Computed values

Formula & Symmetry & System & Method & Remark & Result \\
\hline
Mg3La & P63/mmc & - & HSE06 hybrid DFT & - & electronic density of states near the Fermi level (within about 0.2 eV) 0.745 states/eV per atom \\
Sn$_3$Ge$_4$C & P3m1 & - & HISS & - & theoretical electronic band gap 0.0 eV \\
SrZrPI(11-20) & R3m & 8.1 Å thick layer & HSE06 hybrid DFT & doubtful & theoretical electronic band gap 0.3 eV \\
Ba$_3$Sc$_2$Bi$_4$(010) & C2/m & 9.9 Å thick layer & HISS & - & theoretical electronic band gap 0.7 eV \\
Ba3Ti2PbO9 & P-3m1 & neutral Ba interstitial, 30-atom cell, from the pure elements & DFT (PBEsol) & doubtful: the cell isn't fully relaxed & formation energy 4.1 eV \\
ZrCoNiSn & F-43m & (110) surface, 11.0 Å film & r2SCAN meta-GGA & - & electronic density of states near the Fermi level (within about 0.2 eV) 0.744 states/eV per atom \\
Sc$_5$AuCu$_4$(101) & P4/mmm & 12.7 Å thick layer & r2SCAN meta-GGA & - & electron work function 3.6 eV \\
Mg$_3$YNi$_8$ & R3m & - & DFT (PBEsol) & - & electronic density of states near the Fermi level (within about 0.4 eV) 0.913 states/eV per atom \\
UNa$_{2}$Te$_{2}$O$_{10}$ & C2/m & neutral V$_\text{O}$ defect (site 4 of 5), 30-atom simulation cell, with respect to the elemental phases & r2SCAN meta-GGA & - & formation energy 1.8 eV \\
TaRhCuGa(110) & F-43m & 10.8 Å thick layer & r2SCAN meta-GGA & - & mean distance to the closest neighbouring atom 2.553 Å; distance between the top and bottom atomic planes of the slab 9.456 Å; shortest interatomic contact 2.471 Å \\
TiNiGeSi & Pmn21 & (100) surface, 3.8 Å film & r2SCAN meta-GGA & - & surface energy γ 1.3 J m-2 \\
CaCrF6 & R-3 & Zn substituting for Ca, 1 in 4 & DFT (PBEsol) & - & electronic density of states near the Fermi level (within about 0.4 eV) 0.512 states/eV per atom; spin polarization near the Fermi level 100 %; total magnetization of the cell 8 μB; largest local magnetic moment (spin contribution) 1.700 μB \\
Y$_3$InO & P6$_3$/mmc & neutral H interstitial defect ($\mathrm{H_{i}}$), supercell size: 30 atoms & r2SCAN+rVV10 & - & electronic density of states near the Fermi level (within about 0.4 eV) 0.721 states/eV per atom \\
LiYbO$_2$ & - & (001) film, roughly 7 Å in thickness, outermost Yb sites occupied by Er & r2SCAN meta-GGA & doubtful: the cell isn't fully relaxed; 4f levels left out & valence band maximum below the vacuum level 4.2 eV \\
TaRuCuPt$_3$ & R3m & - & HSE06 hybrid DFT & doubtful: it includes the strain energy of another functional's geometry & ΔH$_f$ -0.1 eV/atom \\
Ba$_3$Sr(11-20) & P-6m2 & 6.4 Å thick layer & DFT (PBEsol) & - & surface energy γ 0.4 J m-2 \\